DFT results

- Ga₂AlB₂As₅ in R3m, no. 160, R3m-type order, 30% pairs of dissimilar atoms: r2SCAN conduction-band effective mass 0.23 m0
- NaLiZnTe₂ in P3m1, no. 156, biaxial ε∥ = +3%, (0001) plane: HSE06 conduction-band effective mass 0.14 m0
- Cu₂ZnSiS₃Te in P1, no. 1: PBEsol conduction-band effective mass 0.20 m0
- Au₂InAsSe₄ in I4̄, no. 82: r2SCAN conduction-band effective mass 0.25 m0
- ordered MgS₀.₂₅Se₀.₇₅ in Pmm2, no. 25: WC+SOC conduction-band effective mass 0.20 m0
- ScInAlN₃ in P3m1, no. 156, uniaxial ε_[0001] = +2.4%, ε⊥ = 0: r2SCAN conduction-band effective mass 0.28 m0
- Ca₂MnO₃ in Immm, no. 71, under uniaxial strain of +2.4% in the [010] direction: PBEsol conduction-band effective mass 1.31 m0
- C₂₆H₈Br₂F₁₄N₂O₄ in P1̄, no. 2, at 1 GPa: HSE06+D3 (remark: doubtful) conduction-band effective mass 2.11 m0
- YLuC3N6 in R3: r2SCAN conduction-band effective mass 1.35 m0
- C₇H₈Cl₂O₄ in C2, no. 5, at 2 GPa: rVV10 (remark: doubtful) conduction-band effective mass 4.53 m0
- NbVO₅ in P4/nmm, no. 129, uniaxial ε_[001] = +2%, ε⊥ = 0: PBEsol (remark: doubtful) conduction-band effective mass 0.92 m0
- C₁₄H₂₆NiO₆ in P1̄, no. 2: PBEsol+SOC (remark: doubtful) conduction-band effective mass 8.76 m0
- C16H12N2O8PtS4 in P-1, at 2 GPa: r²SCAN+rVV10 conduction-band effective mass 1.12 m0
- Cs4CdIn2Cl12 in R-3m: MS0 conduction-band effective mass 0.38 m0
- C6H3F3 in C2/c: r²SCAN+D3(BJ)+SOC conduction-band effective mass 3.04 m0
- C₅H₁₀N₂Te₂ in C2/c, no. 15, at 6 GPa: r²SCAN+D3(BJ) conduction-band effective mass 1.01 m0
- ordered W₀.₅Mo₀.₅S₀.₅Se₁.₅ in P2₁/m, no. 11, at 0.5 GPa: GFN1-xTB (tight binding) (remark: doubtful: it relaxed to a cell whose proportions differ from the given one's by over 8%) conduction-band effective mass 0.78 m0
- ordered Cd₀.₈Zn₀.₂S₀.₂Te₀.₈ in Cm, no. 8: r2SCAN conduction-band effective mass 0.10 m0
- ordered Ba₀.₅Sr₀.₅Ca₂PAs in I4mm, no. 107: PBEsol conduction-band effective mass 0.30 m0
- ordered In₀.₂Ga₀.₈P₀.₄As₀.₆ in Imm2, no. 44: SG4 conduction-band effective mass 0.04 m0
- ordered Cd₀.₂₅Hg₀.₂₅Zn₀.₅S in Ama2, no. 40: PBEsol+D3(BJ) conduction-band effective mass 0.10 m0
- Mg8SeTe7 in Fmm2: WC conduction-band effective mass 0.17 m0
- Sr₃Bi₂S₆ in R3̄m, no. 166: r²SCAN+D3(BJ) conduction-band effective mass 0.40 m0
- Ga2Te5 in I4/m, +1.12% shear strain between [001] and [100]: PBEsol (remark: doubtful) conduction-band effective mass 0.15 m0
- C₁₇H₂₂O₅S in P1, no. 1, at 6 GPa: LDA (remark: doubtful) conduction-band effective mass 9.01 m0
- C18H12N4 in P-1, +3% biaxial strain in the (001) plane: vdW-DF2 (remark: doubtful) conduction-band effective mass 1.85 m0
- C4H5NO4Se in P-1, on the lattice of C4H5NO4S: LDA (remark: doubtful) conduction-band effective mass 2.12 m0
- InTeBr in C2/m: r²SCAN+D3(BJ) conduction-band effective mass 0.47 m0
- TiTcPtAl in F4̄3m, no. 216: MS2 (remark: doubtful) conduction-band effective mass 0.51 m0
- LuTaSe4 in P2/c: r2SCAN conduction-band effective mass 1.22 m0
- MgGe₂Sn₂O₅ in Cm, no. 8: HISS (remark: doubtful: the cell's symmetry or starting geometry may have kept it from a lower structure) conduction-band effective mass 0.51 m0
- Cs5AgO2Te in P4/mmm: GAM conduction-band effective mass 0.47 m0